First-principles data

formula, space group, system, functional, result
CsTl2BiF6, R3, -, hybrid DFT (HSE06), lowest q = 0 optical phonon frequency ν_opt (minus sign if imaginary) 36.64 cm^-1
ordered Zn0.5Cd0.5Se0.25S0.75, P1, -, DFT (r2SCAN), lowest q = 0 optical phonon frequency ν_opt (minus sign if imaginary) 47.76 cm^-1; mean high-frequency relative permittivity 6.197; long-wavelength refractive index n∞ averaged over polarisation directions 2.489
Al3Hf2W, R-3m, -, HISS, lowest q = 0 optical phonon frequency ν_opt (minus sign if imaginary) 113.8 cm^-1
ClCsHRb, R3m, "+1.6% biaxial strain in the (0001) plane, other dimensions held", DFT (r2SCAN), lowest q = 0 optical phonon frequency ν_opt (minus sign if imaginary) 48.30 cm^-1
L12 Ni3Sn, Pm-3m, -1.5% biaxial strain in the (001) plane, HSE12, lowest q = 0 optical phonon frequency ν_opt (minus sign if imaginary) 140.4 cm^-1
AgGa2LiTe4, I-4, -, MACE-MPA-0 (machine-learned potential), lowest q = 0 optical phonon frequency ν_opt (minus sign if imaginary) 38.25 cm^-1
FTi, R-3m, at 6 GPa, r2SCAN+D3(BJ), lowest q = 0 optical phonon frequency ν_opt (minus sign if imaginary) 151.1 cm^-1
AlIn2LaO6, R-3, -, DFT (LDA), lowest q = 0 optical phonon frequency ν_opt (minus sign if imaginary) 107.7 cm^-1
chalcopyrite CdGeP2, I-42d, "-1.5% uniaxial strain along [001], other dimensions held", optB88-vdW, lowest q = 0 optical phonon frequency ν_opt (minus sign if imaginary) 58.35 cm^-1
Ir2PdGa, P4/mmm, on the lattice of Ir2NiGa, DFT (PBEsol), lowest q = 0 optical phonon frequency ν_opt (minus sign if imaginary) 39.26 cm^-1
InLiPtTi, F-43m, -, PET-OMat-S (machine-learned potential), "lowest q = 0 optical phonon frequency ν_opt (minus sign if imaginary) 152.6 cm^-1; orientation-averaged phonon thermal conductivity at 300 K 7.032 W/m-K; mean phonon thermal conductivity κph at 300 K, excluding phonon-isotope scattering 7.094 W/m-K"
AgCuF6, P312, +3.6% shear strain between [11-20] and [1-100], PET-OMat-S (machine-learned potential), lowest q = 0 optical phonon frequency ν_opt (minus sign if imaginary) 126.4 cm^-1